Computed values

reaction SiH$_{3}$CH$_{3}$* → CH$_{3}$* + SiH$_{3}$* on Si-terminated CoSi$_{2}$(111) precovered with 1.8 PF$_{3}$ per nm², 1.12 nm² cell / rev-vdW-DF2 / r(C···Si) of the scissile bond in the transition structure 2.44 Å / imaginary frequency of the transition state (magnitude, rigid slab) 300 cm⁻¹ / net Bader charge on the adsorbate in the activated complex -0.10 e / ZPE correction to the forward barrier -0.05 eV
elementary step SiI$_{2}$CH$_{2}$CHCH$_{2}$* → CH$_{2}$CHCH$_{2}$* + SiI$_{2}$* over (Ni,Si)-terminated NiSi(010) indexed with b < a < c / rev-vdW-DF2 (remark: further bonds break past the saddle) / r(C···Si) of the scissile bond in the transition structure 2.65 Å / imaginary frequency of the transition state (magnitude, rigid slab) 187 cm⁻¹ / net Bader charge on the adsorbate in the activated complex -1.30 e / ZPE correction to the forward barrier -0.08 eV
the reaction SiH3CH3* → CH3* + SiH3* on Si-terminated C54-TiSi2(111) precovered with 1.7 C6H6 per nm², 1.82 nm² cell / rev-vdW-DF2 / r(C···Si) of the scissile bond in the transition structure 2.27 Å / imaginary frequency of the transition state (magnitude, rigid slab) 147 cm⁻¹ / net Bader charge on the adsorbate in the activated complex -0.51 e / ZPE correction to the forward barrier 0.01 eV